Task: estimate the DD-RSH-CAM result for Al(As) in As2Se3 (C2/m) (Wyckoff letter i, multiplicity 4, bonded to 6 Se, mean bond length 2.68 Å) (remark: this charge state isn't settled).
Answer: Al–Se nearest-neighbour bond length for charge 0 2.50 Å, aluminum displacement from the lattice site in the 0 charge state 0.10 Å, Al–Se nearest-neighbour bond length for charge -2 2.50 Å and aluminum displacement from the lattice site in the -2 charge state 0.20 Å